Calculated properties

tellurium impurity at the CSL Σ9 (221)[1-10] symmetric tilt boundary in fcc copper, 0.77 nm² per solute atom / RPBE (remark: the same calculation in r2SCAN missed its lab check) / solute segregation energy to the lowest-energy site from a substitutional site in bulk Cu (negative if bound): -0.44 eV